First-principles data

## InGaZnO<sub>4</sub> (amorphous), O atom (bonded to 1 In, 1 Ga and 2 Zn; 3.94 Å from the defect) at an O vacancy holding one H (charge -1; as H on metal; the missing O was bonded to 1 In, 2 Ga and 1 Zn; nearest metals Ga at 2.0 Å, Zn at 2.0 Å, Ga at 2.2 Å, In at 2.4 Å and Zn at 3.3 Å)
r2SCAN meta-GGA results
remark: such values missed their lab check; a learned potential made the glass; it may ionize in a larger cell; metals trap two of the electrons, and in HSE06 such forms are almost never as stable as charge +1
quadrupole coupling C_Q of ¹⁷O: -1.91 MHz
field-gradient asymmetry η: 0.77

## SiOCH model surface of methylated a-SiO<sub>2</sub> (2.8 Si-CH<sub>3</sub>/nm², 1.4 OH/nm²), reaction [C2H3O2]* + CoCp2 → C5H5* + [C2H3O2]Co(C5H5) (CoCp2 = bis(cyclopentadienyl)cobalt) at a full inhibitor layer of acetic acid (bound by AcOH + OH* → C2H3O2* + H2O; 0.7 per nm²), cell footprint 1.45 nm²
rev-vdW-DF2//r2SCAN+rVV10 results
remark: not checked against measurements; one patch of a glass that a learned potential made; the slab may have a lower form
reaction energy (from the separated reactants to the separated products): 1.42 eV

## fragmentation of surface-bound Al(CH<sub>3</sub>CH(CH<sub>2</sub>)CH<sub>3</sub>)3Cl into Al(CH<sub>3</sub>CH(CH<sub>2</sub>)CH<sub>3</sub>)2Cl and CH<sub>3</sub>CH(CH<sub>2</sub>)CH<sub>3</sub> adsorbates on the (110) face of NiAl with a mixed aluminum–nickel top layer
RPBE//rev-vdW-DF2 results
remark: only an estimate, as no saddle converged
activation barrier from the adsorbed reactant: 0.29 eV

## aqueous conversion of [In(C2H2O2S)(H2O)4]⁺ (distorted octahedral, singlet, ligand bound by 1 carboxyl O and 1 thiol S) to [In(C2H2O2S)(H2O)5]⁺ (pentagonal bipyramidal, singlet, ligand bound by 1 carboxyl O and 1 thiol S), balanced by liquid water; ligand, in any protonation state: thioglycolate
r2SCAN-D4/SMD//B3LYP-D4 with no outer waters results
remark: not checked against measurements
standard Gibbs energy change at 25 °C: 18.9 kJ/mol